DFT results

* Ti2MoPt in Fm-3m: DFT (PBEsol) density of states within about 0.2 eV of the Fermi energy 0.413 states/eV per atom, ⟨v<sub>F</sub>⟩ 3.228 10⁵ m/s, Hill shear modulus 96.99 GPa, VRH-averaged elastic modulus E 252.6 GPa, elastic stiffness coefficient c<sub>11</sub> 378.0 GPa, elastic stiffness coefficient c<sub>12</sub> 129.9 GPa
* Ag<sub>6</sub>InSb in P-6m2, No. 187: OFR2 density of states within about 0.2 eV of the Fermi energy 0.261 states/eV per atom
* Ti2Ag in I4/mmm, -2% uniaxial strain along [100]: DFT (PBEsol) density of states within about 0.2 eV of the Fermi energy 0.805 states/eV per atom, ⟨v<sub>F</sub>⟩ 3.095 10⁵ m/s, elastic strain energy 2.275 meV/atom, σ (uniaxial, tension positive) -2.169 GPa
* Au<sub>2</sub>BaGaZn in I-4m2, No. 119: HSE06 hybrid DFT density of states within about 0.2 eV of the Fermi energy 0.420 states/eV per atom
* CoCr<sub>2</sub> in Fd-3m, No. 227, (111) biaxial strain, ε = -1%: WC (remark: doubtful: the average over energy may be far from the value at the Fermi level itself, and can even change the other way) density of states within about 0.2 eV of the Fermi energy 1.074 states/eV per atom
* AgIrLa<sub>2</sub> in P4/mmm, No. 123: LDA+SOC density of states within about 0.2 eV of the Fermi energy 0.790 states/eV per atom, ⟨v<sub>F</sub>⟩ 5.162 10⁵ m/s
* B<sub>2</sub>MoNb in Amm2, No. 38: DFT-LDA density of states within about 0.2 eV of the Fermi energy 0.395 states/eV per atom, ⟨v<sub>F</sub>⟩ 5.422 10⁵ m/s
* CoGe<sub>2</sub>RuSr in I-4m2, No. 119: HISS density of states within about 0.2 eV of the Fermi energy 0.272 states/eV per atom
* Ir4NiAu in P4/mmm: AM05+SOC density of states within about 0.2 eV of the Fermi energy 1.162 states/eV per atom
* PtRuW<sub>2</sub> in P4/mmm, No. 123: r2SCAN meta-GGA (remark: doubtful) density of states within about 0.2 eV of the Fermi energy 0.441 states/eV per atom
* AuCo<sub>2</sub>MnN in P4/mmm, No. 123, constrained to the MnCo<sub>2</sub>CuN lattice: r2SCAN+rVV10 density of states within about 0.2 eV of the Fermi energy 0.480 states/eV per atom, spin polarisation near the Fermi level -52.69 %, maximum spin magnetic moment on a single atom 3.210 μ_B
* P<sub>2</sub>YZr in P4/mmm, No. 123: HSE06 hybrid DFT density of states within about 0.2 eV of the Fermi energy 0.282 states/eV per atom, ⟨v<sub>F</sub>⟩ 8.337 10⁵ m/s
* AuNb in Cmme, No. 67: BLYP density of states within about 0.2 eV of the Fermi energy 0.630 states/eV per atom, ⟨v<sub>F</sub>⟩ 4.837 10⁵ m/s
* Al<sub>3</sub>Au<sub>2</sub>Y in P6/mmm, No. 191: r2SCAN+SOC density of states within about 0.2 eV of the Fermi energy 0.248 states/eV per atom
* HfS<sub>2</sub>Te<sub>2</sub>W in P3m1, No. 156: rVV10 density of states within about 0.2 eV of the Fermi energy 0.301 states/eV per atom
* MgAgSn2 in P4/mmm: WC density of states within about 0.2 eV of the Fermi energy 0.363 states/eV per atom, ⟨v<sub>F</sub>⟩ 10.25 10⁵ m/s